First-principles data

Calculations on HfZr4 [Imma] with r²SCAN yield a states at the Fermi level per eV per atom of its element (Hf 5d) of 0.90 and a states at the Fermi level per eV per atom of its element (Zr 4d) of 0.93.
Calculations on NbRh₆In₅ [Cmmm] with r²SCAN yield a states at the Fermi level per eV per atom of its element (Nb 4d) of 0.66, a states at the Fermi level per eV per atom of its element (Rh 4d) of 0.43, a states at the Fermi level per eV per atom of its element (In 5s) of 0.024 and a states at the Fermi level per eV per atom of its element (In 5p) of 0.19.
Calculations on UPu5P6 [C2/m] with r²SCAN yield a states at the Fermi level per eV per atom of its element (U 6d) of 0.18, a states at the Fermi level per eV per atom of its element (U 5f) of 1.29, a states at the Fermi level per eV per atom of its element (Pu 6d) of 0.18, a states at the Fermi level per eV per atom of its element (Pu 5f) of 0.81 and a states at the Fermi level per eV per atom of its element (P 3p) of 0.050.
Calculations on Y4PdAg [F-43m] with r²SCAN yield a states at the Fermi level per eV per atom of its element (Y 4d) of 0.99, a states at the Fermi level per eV per atom of its element (Pd 4d) of 0.069 and a states at the Fermi level per eV per atom of its element (Ag 4d) of 0.064.
With r²SCAN, we obtain for NbPd₂Pt₉ [P4/mmm] a states at the Fermi level per eV per atom of its element (Nb 4d) of 0.47, a states at the Fermi level per eV per atom of its element (Pd 4d) of 1.15 and a states at the Fermi level per eV per atom of its element (Pt 5d) of 1.10.
Calculations on Au₄GeBi₂ [P2₁/m] with r²SCAN yield a states at the Fermi level per eV per atom of its element (Au 5d) of 0.087, a states at the Fermi level per eV per atom of its element (Ge 4s) of 0.056, a states at the Fermi level per eV per atom of its element (Ge 4p) of 0.45, a states at the Fermi level per eV per atom of its element (Bi 6s) of 0.027 and a states at the Fermi level per eV per atom of its element (Bi 6p) of 0.57.
With r²SCAN, we obtain for Sc₆Ru₅Sb [Immm] a states at the Fermi level per eV per atom of its element (Sc 3d) of 0.24, a states at the Fermi level per eV per atom of its element (Ru 4d) of 0.25, a states at the Fermi level per eV per atom of its element (Sb 5s) of 0.018 and a states at the Fermi level per eV per atom of its element (Sb 5p) of 0.25.
Calculations on Co₂MoGa [P4/mmm] with r²SCAN yield a states at the Fermi level per eV per atom of its element (Co 3d) of 0.33, a states at the Fermi level per eV per atom of its element (Mo 4d) of 0.49, a states at the Fermi level per eV per atom of its element (Ga 4s) of 0.012 and a states at the Fermi level per eV per atom of its element (Ga 4p) of 0.072.
Calculations on Y₃NiAl₃Si₂ [P-62m] with r²SCAN yield a states at the Fermi level per eV per atom of its element (Y 4d) of 0.51, a states at the Fermi level per eV per atom of its element (Ni 3d) of 0.61, a states at the Fermi level per eV per atom of its element (Al 3p) of 0.23 and a states at the Fermi level per eV per atom of its element (Si 3p) of 0.18.
Calculations on Sc₂TiGaC [P4/mmm] with r²SCAN yield a states at the Fermi level per eV per atom of its element (Sc 3d) of 0.44, a states at the Fermi level per eV per atom of its element (Ti 3d) of 1.22, a states at the Fermi level per eV per atom of its element (Ga 4s) of 0.003, a states at the Fermi level per eV per atom of its element (Ga 4p) of 0.014 and a states at the Fermi level per eV per atom of its element (C 2p) of 0.049.
Calculations on ordered In₂.₅Ga₀.₅Sn₂ [P4/mmm] with r²SCAN yield a states at the Fermi level per eV per atom of its element (In 5s) of 0.13, a states at the Fermi level per eV per atom of its element (In 5p) of 0.27, a states at the Fermi level per eV per atom of its element (Ga 4s) of 0.12, a states at the Fermi level per eV per atom of its element (Ga 4p) of 0.39, a states at the Fermi level per eV per atom of its element (Sn 5s) of 0.078 and a states at the Fermi level per eV per atom of its element (Sn 5p) of 0.50.
With r²SCAN, we obtain for TaMn [Pm-3m] a states at the Fermi level per eV per atom of its element (Ta 5d) of 0.12 and a states at the Fermi level per eV per atom of its element (Mn 3d) of 0.19.
With r²SCAN, we obtain for AlCrRhO₆ [P4₂nm] a states at the Fermi level per eV per atom of its element (Al 3p) of 0.016, a states at the Fermi level per eV per atom of its element (Cr 3d) of 0.67, a states at the Fermi level per eV per atom of its element (Rh 4d) of 0.48 and a states at the Fermi level per eV per atom of its element (O 2p) of 0.18.
Calculations on MnCr2GeTe6 [R3] with r²SCAN+rVV10 yield a states at the Fermi level per eV per atom of its element (Mn 3d) of 0.25, a states at the Fermi level per eV per atom of its element (Cr 3d) of 0.26, a states at the Fermi level per eV per atom of its element (Ge 4s) of 0.10, a states at the Fermi level per eV per atom of its element (Ge 4p) of 0.089, a states at the Fermi level per eV per atom of its element (Te 5s) of 0.018 and a states at the Fermi level per eV per atom of its element (Te 5p) of 0.29.
Calculations on V6PdPt [Pm-3] with r²SCAN yield a states at the Fermi level per eV per atom of its element (V 3d) of 1.06, a states at the Fermi level per eV per atom of its element (Pd 4d) of 0.41 and a states at the Fermi level per eV per atom of its element (Pt 5d) of 0.33.
With r²SCAN+rVV10, we obtain for ZnSn2As3 [Cc] a states at the Fermi level per eV per atom of its element (Zn 3d) of 0.007, a states at the Fermi level per eV per atom of its element (Sn 5s) of 0.20, a states at the Fermi level per eV per atom of its element (Sn 5p) of 0.23, a states at the Fermi level per eV per atom of its element (As 4s) of 0.055 and a states at the Fermi level per eV per atom of its element (As 4p) of 0.29.